First-principles data

Calculations on CaLu2O4 [#63] with r²SCAN yield an ωLO,max of 628 1/cm. Calculations on Ti2Sn3O10 [#35] with r²SCAN yield an ωLO,max of 781 1/cm. Calculations on Ca2BiVO6 [#36] with r²SCAN yield an ωLO,max of 876 1/cm. With r2SCAN and r2SCAN+rVV10, we obtain for CH2HgN5 [#14] an ωLO,max of 3513 1/cm. With r2SCAN+U and HSE06, we obtain for LaMoO4 [#63] an ωLO,max of 903 1/cm. With r2SCAN and r2SCAN+rVV10, we obtain for WMoS4 [#38] an ωLO,max of 459 1/cm. With r2SCAN and r2SCAN+rVV10, we obtain for La2SeS2 [#71] an ωLO,max of 331 1/cm. Calculations on SrMgAsF [#129] with r²SCAN yield an ωLO,max of 351 1/cm. Calculations on K3Na2LiTeO6 [#9] with r²SCAN yield an ωLO,max of 673 1/cm. Calculations on Ba2La2Se5 [Cmce] with r2SCAN and r2SCAN+rVV10 yield an ωLO,max of 212 1/cm. With r²SCAN, we obtain for YTiSbO6 [#149] an ωLO,max of 731 1/cm. With r2SCAN and r2SCAN+rVV10, we obtain for AuAsS [#29] an ωLO,max of 367 1/cm. Calculations on Ba2SnF8 [#12] with r²SCAN yield an ωLO,max of 635 1/cm. With r2SCAN+U and HSE06, we obtain for Ba2TaMoO6 [#225] an ωLO,max of 700 1/cm. With r²SCAN, we obtain for Bi10O12(SeO4)3 [#5] an ωLO,max of 904 1/cm. Calculations on Cs2LiGaF6 [#164] with r²SCAN yield an ωLO,max of 573 1/cm. With r2SCAN+U and HSE06, we obtain for Ba2FeUO6 [#225] an ωLO,max of 669 1/cm. With r²SCAN, we obtain for ilmenite NaSbO3 [R-3] an ωLO,max of 693 1/cm. With r²SCAN, we obtain for KCuSe [P63/mmc] an ωLO,max of 211 1/cm. With r2SCAN and r2SCAN+rVV10, we obtain for BaSn2O2(OH)2 [P21/m] an ωLO,max of 3667 1/cm. With r²SCAN, we obtain for CuGaSiSe4 [#82] an ωLO,max of 428 1/cm. Calculations on half-Heusler ScPdSb [F-43m] with r²SCAN yield an ωLO,max of 230 1/cm. With r²SCAN, we obtain for Zr2Ni2GaSb [I-42d] an ωLO,max of 267 1/cm. With r2SCAN+U and PBEsol+U, we obtain for CuFe2InSe4 [#121] an ωLO,max of 241 1/cm.